First-principles data

Crystal	Symmetry	Case	Functional	Remark	Result
Al4NPAs2	I-42m, no. 121	-	HSE06 hybrid DFT	-	calculated Eg 1.29 eV
SrGaP	Pnma	(010) surface, 9.1 Å film	r2SCAN+rVV10	-	surface formation energy 1.00 J m⁻²
ordered HfSi0.25Ge0.75	Pm-3m, no. 221	-	DFT (PBEsol)	-	calculated Eg 0.00 eV
ZrFeNi4	F-43m, no. 216	Pt replacing Ni, 1 of 16 replaced	HSE06 hybrid DFT	doubtful: it includes the strain energy of another functional's geometry	substitution energy E_sub -1.00 eV